Calculated properties

BAlN₂ in Pmn2₁, (0 1 0) surface, 10.1 Å film by GGA-PBEsol → electron affinity 4.65 eV
MgZn₃O₄ in I4̄2m, neutral Zn vacancy (site 2 of 2), 32-atom cell, from the pure elements by PBEsol+D3 (remark: doubtful: it includes the strain energy of another functional's geometry) → formation energy 6.24 eV
Na₂TaNbO₆ in R3 by WC (remark: doubtful: it includes the strain energy of another functional's geometry) → formation energy -2.70 eV per atom
SiO₂ (silica) in Imma, neutral Si vacancy, 36-atom cell by GGA-PBE → net spin moment of the cell 4 μB, largest spin moment on one atom 0.702 μB